GGA-PBE run on HfTi3O8 (space group Cm), at 20 GPa (remark: doubtful) finished: average electron effective mass = 2.20 m_e
PBE+D3(BJ) run on Mo2S3Se (space group P3m1) finished: average electron effective mass = 0.57 m_e
MS2 run on Al4P3As (space group Pm) (remark: doubtful) finished: average electron effective mass = 0.33 m_e
r²SCAN run on Hf2SnGeO8 (space group Immm) finished: average electron effective mass = 0.36 m_e
vdW-DF-C09 run on yavapaiite-type BaSnP2O8, -3% strain applied along the [010] axis finished: average electron effective mass = 0.69 m_e
GGA-PBE run on KLaZr2O6 (space group Pmma), -1.5% (001) biaxial strain (remark: doubtful) finished: average electron effective mass = 0.74 m_e
GGA-PBE run on ZnS (space group R3m) finished: average electron effective mass = 0.17 m_e [measured: ZnS (hexagonal (C6v)): electron mass = 0.28 m_e (single crystal)]
GFN1-xTB (tight binding) run on LiAg3Cl2Br2 (space group P4mm) finished: average electron effective mass = 0.66 m_e
GGA-PBE run on NaCuCl2 (space group P3m1) finished: average electron effective mass = 0.34 m_e
DFT-LDA run on Cu2InAlO4 (space group C2/m), +0.8% strain applied along the [010] axis finished: average electron effective mass = 0.53 m_e
PBE+SOC run on A-type Y2O3 (space group P-3m1), 10 GPa finished: average electron effective mass = 0.82 m_e
PBE+U run on Rb3CrF6 (space group I4/mmm) (remark: doubtful) finished: average electron effective mass = 2.38 m_e
vdW-DF-C09 run on Pb2SnTiO6 (space group R3m) (remark: doubtful) finished: average electron effective mass = 0.87 m_e
GGA-PBEsol run on Ba3ZrTi2O9 (space group Amm2), +2% (001) biaxial strain finished: average electron effective mass = 0.75 m_e
mBJ run on CdZnW2O8 (space group P2), +3% (100) biaxial strain (remark: doubtful) finished: average electron effective mass = 3.02 m_e
r²SCAN run on vacancy-ordered double perovskite Cs2TeCl6, +2% (001) biaxial strain, out-of-plane dimension fixed finished: average electron effective mass = 0.72 m_e
GGA-PBEsol run on RbInS2 (space group I-42d), at 1.5 GPa finished: average electron effective mass = 0.30 m_e
rev-vdW-DF2 run on In3Ga5Se6S2 (space group P3m1), +1% (0001) biaxial strain finished: average electron effective mass = 0.09 m_e
GGA-PBEsol run on K3TaO8 (space group I-42m), -1.5% biaxial strain in the (001) plane finished: average electron effective mass = 1.51 m_e
GGA-PBEsol run on Ba2SrSn3O9 (space group Cmmm) finished: average electron effective mass = 0.17 m_e
GGA-PBE run on Al3As2Sb (space group Cm), lattice parameters set to Ga3As2Sb values finished: average electron effective mass = 0.09 m_e
WC run on zinc-blende SiGe (space group F-43m) finished: average electron effective mass = 0.27 m_e
GFN1-xTB (tight binding) run on PbSi6C7 (space group I-4m2) (remark: doubtful) finished: average electron effective mass = 0.50 m_e
GGA-PBE run on Cs2SnBrI5 (space group I4mm) finished: average electron effective mass = 0.28 m_e